Computed values

We ran DFT-r2SCAN on the (10-10) surface of ScTiN2 (P6_3/mmc) and found that its work function is 3.17 eV. We ran DFT-r2SCAN on a neutral Mn vacancy in Mn2NiPd5 (Cmmm) and found that its change of the net moment by a vacancy is -3.51 μB. We ran DFT-r2SCAN on WRu2Ir (Cmcm) and found that its root-mean-square Fermi velocity is 4.31 10⁵ m/s, its plasma frequency along a is 4.75 eV, its plasma frequency along b is 4.75 eV and its plasma frequency along c is 4.84 eV. We ran DFT-r2SCAN on IrSnGe3 (P3_121) and found that its shear modulus is 55 GPa and its Young's modulus is 141 GPa. When CuMg23Cd7InO32 (Cm) is calculated with r2SCANh, the volume is 12.8 Å³ per atom. When alpha-PtO2 (P-3m1) is calculated with DFT-r2SCAN, the volume is 12.0 Å³ per atom. When UMg15Hf15VB64 (P6/mmm) is calculated with DFT-PBEsol, the formation energy is -0.56 eV per atom. We ran DFT-HSE06 on ZnSiN2 (Pmc21) and found that its static dielectric constant is 9.0. We ran DFT-HSE06 on LiBaLaWO6 (Pc) and found that its magnetic moment is 0.00 μB per atom. We ran DFT-r2SCAN on InTaF6 (R-3) and found that its shear modulus is 8 GPa and its Young's modulus is 21 GPa. When a neutral vacant Pt site (VPt) in TaPt5Si (P4/mmm) is calculated with r2SCAN with the RPA's correction, the energy of a vacancy of Pt with the RPA's correction is 1.56 eV. When the (001) surface of Na2SO4 (Fddd) is calculated with band alignment in G0W0 (on r2SCAN's bands) (remark: about 2.2 eV less on a face of like energy), the ionisation energy by G0W0 at the most stable face is 9.86 eV and the electron affinity by G0W0 is 0.52 eV. We ran DFT-r2SCAN on the (103) surface of Ba2Sr3O(O2)4 (C2) and found that its surface energy is 0.34 J/m². When PaCN (C2/m) is calculated with DFT-r2SCAN, the calculated band gap is 0.00 eV. When K2VO(P2O7) (P2_12_12_1) is calculated with r2SCAN+U, the formation energy is -2.56 eV per atom. When Co3Ni3Pt8 (C2/m) is calculated with DFT-r2SCAN (remark: the magnetic order is undecided), the magnetic moment is 0.83 μB per atom. We ran r2SCAN+U on Mg4NiO5 (Fdd2) and found that its magnetic moment is 0.00 μB per atom. We ran DFT-r2SCAN on Sc3ZrN (Pm-3m) and found that its bulk modulus is 96 GPa. When the (010) surface of Al3BN4 (Cm) is calculated with r2SCAN+rVV10, the ionization energy is 5.49 eV. We ran DFT-r2SCAN on the (221) surface of B2 TiFe (spin-unpolarized) and found that its work function is 3.98 eV. We ran DFT-r2SCAN on PdZr2S4 (C2/m) and found that its magnetic moment is 0.00 μB per atom. When Fe2Ga2S5 (P-3m1) is calculated with r2SCAN+rVV10, the formation energy is -0.65 eV per atom. When Zn4Te5S (Pmmn) (spin-unpolarized) is calculated with DFT-r2SCAN, the volume is 27.0 Å³ per atom. We ran DFT-r2SCAN on the (001) surface of NiIr2 (Immm) (no spin) and found that its surface energy is 2.77 J/m².